Simulation summary

silicon containing 10^19.6 gallium atoms per cm³ and grown at 900 °C was studied in VASP (PBEsol with hybrid band edges) (remark: in holes, at the solubility limit), where its log10 of the doping limit in cm⁻³ equals 19.47.